Simulation summary

## K4(H6TeO6)(P4O12)·2H2O in C2/c
DFT (r2SCAN) results
me*: 1.40 m0

## AgBi2InS5 in Cmc2_1
DFT (r2SCAN) results
me*: 0.50 m0